DFT results

Within LDA, monoclinic ordered Sr2Zn0.5Cd0.5PAs (Pm, monoclinic) (remark: doubtful: it includes the strain energy of another functional's geometry) is found to have an energy of mixing from Sr2ZnPAs and Sr2CdPAs in the P21/m structure of 21.81 meV/atom.